Computed values

Crystal & Case & Theory & Remark & Energy difference from the polar Pca2_1 film, E − E$_{film}$(Pca2_1) [meV per formula unit] \\
\hline
polar o-HfO$_2$ with 6.25% of the cations replaced by La and 1.56% of the O sites left vacant as compensation & ε$_{xx}$ = ε$_{yy}$ = 0% referred to the polar phase's (001) plane, this phase's own lowest-energy orientation, one SQS realization, Hf$_{30}$La$_2$O$_{63}$ & HSE06 on r2SCAN+rVV10 geometries & not checked against measurements & 0.0 \\